* cubic zinc telluride (F4̄3m, cubic), in tension along [110], other stresses relaxed: RPBE (remark: the same calculation in r2SCAN missed its lab check) ideal tensile strength (first maximum of the true stress) 6.02 GPa
* amorphous In-Zn oxide (In:Zn = 5:1), H atom (neighbours Zn at 1.74 Å (which has 3 O), In at 2.17 Å (4 O), In at 2.36 Å (5 O); nearest O at 2.69 and 2.69 Å) at interstitial H (charge -1; as H on metal; nearest metals Zn at 1.7 Å, In at 2.2 Å, In at 2.4 Å, Zn at 3.1 Å and In at 3.1 Å): r2SCAN (remark: such values missed their lab check, which had only other elements; a learned potential made the glass; usually not the lowest form at this charge; includes a lasting rearrangement of the glass) C_Q(²H) 0.028 MHz, quadrupolar asymmetry 0.54
* La-P co-doped Pbcn HfO₂ (3.12 cat.% La, 3.12 cat.% P), stress-free, one quasi-random Hf30LaPO64 cell: r2SCAN+rVV10 effective coordination number of O 2.7, average bond length l_av of O 2.043 Å
* O vacancy near the interface of m-HfO₂(001) on a-SiO₂, 5.9 Å into the monoclinic HfO2 from interface 2, total charge +1, reaction: H in the O vacancy → the vacancy + H on a nearby anion: r2SCAN (remark: one path at one site in one model; not checked against measurements) forward energy barrier 3.35 eV
* amorphous phase of In-Ga-Zn-O with 2:1:3 cation stoichiometry, Zn atom (bonded to 5 O; to 4 O without the defect; 4.00 Å from the defect) at an O vacancy (charge 0; the missing O was bonded to 1 Ga and 3 Zn; nearest metals Ga at 1.6 Å, Zn at 1.7 Å, Zn at 1.9 Å, Zn at 2.4 Å and Zn at 3.4 Å): r2SCAN (remark: not checked against measurements; a learned potential made the glass; with the core hole its sign may differ) ΔE_B(Zn 1s, initial state) with respect to the pristine-film Zn average -0.28 eV, initial-state chemical shift of the Zn 1s XPS binding energy from the same atom's defect-free value -0.47 eV
* polar orthorhombic (Pca21) HfO2 with Al on 6.25% of the cation sites and Nb on 6.25% of the cation sites, (001) film at 0% biaxial strain, one quasi-random Hf28Al2Nb2O64 cell, uniform polarization reversal with oxygen crossing the cation planes, through Pbcm: HSE06 on r2SCAN+rVV10 geometries (remark: not checked against measurements) polarization reversal barrier 189.0 meV per formula unit
* O-doped wurtzite AlN with O on 6.25% of anion sites and charge-compensating vacancies on 2.08% of cation sites, (0001) film at -2% biaxial strain, Al47N45O3 cell, uniform polarization reversal through the layered hexagonal structure: LDA (remark: not checked against measurements) polarization reversal barrier 537.8 meV per formula unit, energy offset of the reversed-polarization state from the starting state, without dopant migration 0.0 meV per formula unit
* gas-phase dissociation LaCl3(NMe3)⁻ → LaCl3⁻ + NMe3: ωB97M-V//ωB97X-D3(BJ) (remark: not checked against measurements) dissociation energy D_0 0.58 eV
* a single F adatom on Mo(211): transition-state theory on PBEsol with r2SCAN+rVV10's prefactor (remark: the same calculation in r2SCAN+rVV10 missed its lab check on barriers) rate constant k_hop(25 °C) per path, second easiest direction 2.3e-06 s⁻¹, rate constant k_hop(100 °C) per path, second easiest direction 0.012 s⁻¹, rate constant k_hop(250 °C) per path, second easiest direction 220 s⁻¹, rate constant k_hop(400 °C) per path, second easiest direction 50000 s⁻¹
* monoclinic HfO2 (P21/c), C on O's site next to Sn on Hf's site, on the O site with 3 Hf neighbours at a mean 2.08 Å, net spin 2 μB at charge 0 and 1 μB at charge -1, in a metastable form at charge -1: HISS (remark: one charge is never the lowest (negative U); the spin is unsure; such values missed their lab check) relaxation energy in charge state 0, from the equilibrium geometry of charge state -1 1.11 eV, Huang–Rhys factor in charge state 0, starting from the geometry of charge state -1 29, effective vibrational quantum ħΩ at charge 0 along the generalized coordinate Q between charge states 0 and -1 33 meV, relaxation energy in charge state -1, from the equilibrium geometry of charge state 0 1.15 eV, Huang–Rhys factor in charge state -1, starting from the geometry of charge state 0 29, effective vibrational quantum ħΩ at charge -1 along the generalized coordinate Q between charge states 0 and -1 34 meV
* zinc blende Al0.75Sc0.25N with C on 4.17% of the anion sites and O on 4.17% of the anion sites, stress-free, one quasi-random Al36Sc12C2N44O2 cell: r2SCAN+rVV10 mean Bader charge on Al atoms 2.48 e, mean Bader charge on Sc atoms 1.87 e, mean Bader charge on N atoms -2.33 e, mean Bader charge on O atoms -1.63 e, mean Bader charge on C atoms -3.04 e
* the reaction H2* → 2 H* on Ni-terminated δ-Ni2Si(100) (axes b < a < c) precovered with 5.7 Cl per nm², 1.05 nm² cell: harmonic transition-state theory on r2SCAN+rVV10//rev-vdW-DF2 (remark: the same calculation in rev-vdW-DF2 missed its lab check on clean surfaces' barriers; the barrier may be too high, as the path starts above the reactants' lowest state) log10 of the rate constant of the forward reaction in s⁻¹ at 200 °C 9.0, log10 of the rate constant of the forward reaction in s⁻¹ at 300 °C 9.7, log10 of the rate constant of the forward reaction in s⁻¹ at 400 °C 10.1, log10 of the reverse rate coefficient in s⁻¹ per surface site at 300 °C, for unit coverages of the reacting species 9.3, log10 of the reactive sticking coefficient at 300 °C, neglecting site blocking by the layer 0.0
* amorphous Ga-Zn-O with Ga:Zn = 1:1, O atom (bonded to 2 Ga and 1 Zn; 2.87 Å from the defect) at interstitial H (charge +1; as a hydroxyl; nearest metals Ga at 2.4 Å, Zn at 2.4 Å, Ga at 3.0 Å, Zn at 3.1 Å and Zn at 3.5 Å): HSE06 on r2SCAN geometries (remark: such values missed their lab check; a learned potential made the glass) C_Q (e²qQ/h) of ¹⁷O 5.46 MHz
* wurtzite-structure CdS (P6₃mc) with an Br concentration of 1.2×10²¹ cm⁻³, i.e. 6.25% of the S replaced, periodic array of neutral dopants, at the undoped r2SCAN+rVV10 lattice, no spin-orbit coupling: TASK on r2SCAN geometries (remark: not checked against measurements) height of the Fermi level above the conduction band bottom for rigid-band doping of the pure crystal to the same free-electron density 1.203 eV, rigid-band DOS at E_F of the host at the same n-type carrier concentration 2.4e+21 per eV per cm³
* clean AlN(101̄0) surface, reaction GeH4(g) → GeH3* + H* (dissociative adsorption; GeH3 goes to the Al atom and H to the N atom) at two top atoms that face each other across a trough (bare Al and bare N), 1.23 nm² cell: HSE06-D3(BJ)//r2SCAN+rVV10 (remark: not checked against measurements) reactant adsorption energy (negative if bound) -0.69 eV, reaction energy from separated reactants to product -2.17 eV
* N out-diffusion at the Nb(110) surface, 1.6 N atoms/nm², from its most stable site up to 2.15 Å deep to that on the surface: RPBE + harmonic transition-state theory on rescaled rev-vdW-DF2 geometries and vibrations (remark: the same calculation in rev-vdW-DF2 missed its lab check) log₁₀(k/s⁻¹) at 200 °C 5.5, log₁₀(k/s⁻¹) at 300 °C 6.8, log₁₀(k/s⁻¹) at 400 °C 7.8
* amorphous In₂O₃, O atom (bonded to 4 In; 3.85 Å from the defect) at an O vacancy (charge +2; the missing O was bonded to 3 In; nearest metals In at 2.3 Å, In at 2.4 Å, In at 3.3 Å, In at 3.4 Å and In at 4.0 Å): r2SCAN (remark: not checked against measurements; a learned potential made the glass; includes a lasting rearrangement of the glass; without the cell's charged background, about 0.2 eV higher per unit of positive charge; with the core hole its sign may differ) ΔE_B(O 1s, initial state) with respect to the pristine-film O average 0.26 eV, initial-state chemical shift of the O 1s XPS binding energy from the same atom's defect-free value 0.04 eV
* free-standing (100) slab of polar orthorhombic (Pca21) HfO₂ with 6 cation layers, polar axis c, 1×2 cell, bare, doped with 1 Ce for Hf per 51 Å² cell, dopants in the second cation layer: r2SCAN+rVV10 (remark: not checked against measurements) doping energy per Ce atom, fluorite CeO₂ source and m-HfO₂ sink 0.564 eV per Ce, doping-induced change in the vacuum level difference (dopant-side surface minus opposite surface) -0.11 eV
* protonolysis reaction ZrCl₃I(g) + HI(g) → ZrCl₂I₂(g) + HCl(g): r2SCAN-D4//ωB97X-D3(BJ) (remark: the same calculation in ωB97M-V missed its lab check on transition metals' reaction enthalpies) 298 K reaction enthalpy 14.8 kJ mol⁻¹
* the reaction Ru(C6H6)(chd)(g) + 3/2 HCHO(g) → Ru(s) + C6H6(g) + 3 C2H2(g) + 3/2 CO(g) + 5/2 H2(g), chd: 1,3-cyclohexadiene: optB88-vdW//rev-vdW-DF2 (remark: this method missed its lab check, putting depositions too far uphill) reaction energy from total electronic energies 6.39 eV, reaction Gibbs energy at 200 °C with all gaseous species at partial pressures of 1 bar 1.69 eV, reaction Gibbs energy at 300 °C with all gaseous species at partial pressures of 1 bar 0.87 eV, reaction Gibbs energy at 400 °C with all gaseous species at partial pressures of 1 bar 0.04 eV
* ordered Hf₀.₅Zr₀.₅O₂ (Pc, monoclinic), (W_Hf–Hᵢ) defect complex, polar orthorhombic phase, Hf and Zr in alternate (001) planes, charge 0, spin 1/2, about C1 symmetry, nucleus: O with 1 Hf at 2.10 Å, 1 H at 2.11 Å, 2 Zr at 2.15 to 2.26 Å and 1 W at 2.22 Å, 2.22 Å from the atom with the most spin: DD-PBE0 on HSE06 geometries ¹⁷O A_iso 4.55 MHz, ¹⁷O anisotropic hfi parameter (A∥ − a)/2 -2.35 MHz, ¹⁷O C_Q -3.51 MHz, spin-up minus spin-down electron count in the atom's Voronoi cell 0.015 electrons
* bare NiSi(010), in the setting Pnma, whose b is the shortest axis, C atom (bonded to 3 C) of intact adsorbed Ru(EtCp)2, coverage 0.44 per nm²: r2SCAN ΔSCF on r2SCAN+rVV10 geometries (remark: not checked against measurements; the thin slab distorts; the surface is metastable, as it has a lower form; partly dissociated, with a bond stretched by over 18%) core-level C 1s binding-energy shift (relative to C bonded to 3 C and Ru in gaseous Ru(EtCp)2, after adding the adsorbate-free surface's work function) -1.18 eV, initial-state part of the C 1s shift (relative to C bonded to 3 C and Ru in gaseous Ru(EtCp)2, after adding the adsorbate-free surface's work function) 1.08 eV, final-state (screening) part of the C 1s shift (relative to C bonded to 3 C and Ru in gaseous Ru(EtCp)2, after adding the adsorbate-free surface's work function) -2.26 eV
* bimolecular gas-phase exchange WOCl₄ + Ga(CH₃)₃ → WO(CH₃)Cl₃ + Ga(CH₃)₂Cl: ωB97M-V on a saddle from the learned potential OrbMol-v2 (remark: not checked against measurements; DFT didn't confirm this saddle) TS electronic energy relative to the isolated reactants (singlet surface, step 1 of 2) -19.8 kJ mol⁻¹
* amorphous In-Ga-Zn oxide (In:Ga:Zn = 3:1:2), O atom (neighbours Ga at 1.89 Å (which has 4 O), In at 2.10 Å (5 O), In at 2.18 Å (6 O), In at 2.33 Å (5 O); 2.7 Å from the defect) at interstitial H (charge -1; as H on metal; nearest metals In at 1.9 Å, In at 2.0 Å, Zn at 2.3 Å, Zn at 2.8 Å and In at 3.2 Å): LAK on r2SCAN geometries (remark: such values missed their lab check; a learned potential made the glass; usually not the lowest form at this charge) C_Q (e²qQ/h) of ¹⁷O 2.56 MHz, quadrupolar asymmetry 0.89